Calculated properties

Q: What does HSE06 give for IrCuIn4 (Fmmm)?
A: The N(E) within ~0.4 eV of EF is 0.415 states/eV per atom.

Task: estimate the r²SCAN+SOC result for a neutral As vacancy (site 2 of 3) in Ca2Pd3AuAs4 (P-4m2) (40-atom cell).
Answer: N(E) within ~0.4 eV of EF 0.411 states/eV per atom

Q: What does AM05 give for Ca2Pd4Ga3Sb (P-4m2)?
A: The N(E) within ~0.4 eV of EF is 0.456 states/eV per atom.

Q: What does r²SCAN+SOC give for Sn substituting for Al (site 3 of 4) in Al4Hf2ZrC6 (R3m) (1 in 16)?
A: The N(E) within ~0.4 eV of EF is 0.111 states/eV per atom.

Q: What does r2SCAN give for a neutral Sn vacancy defect (VSn) (site 6 of 6) in Sn6Ge5Si (P3m1) (36-atom cell)?
A: The N(E) within ~0.4 eV of EF is 0.192 states/eV per atom.

Q: What does HSE06 give for Ta replacing Zr (TaZr) (site 2 of 3) in Zr5Ti2N7 (I4/mmm) (20% Ta)?
A: The N(E) within ~0.4 eV of EF is 0.335 states/eV per atom.

Task: estimate the WC result for Pb replacing Ti (PbTi) in L12 TiAl3 (1 in 8).
Answer: N(E) within ~0.4 eV of EF 0.572 states/eV per atom

Task: estimate the HISS result for AuSn3 (C2).
Answer: N(E) within ~0.4 eV of EF 0.369 states/eV per atom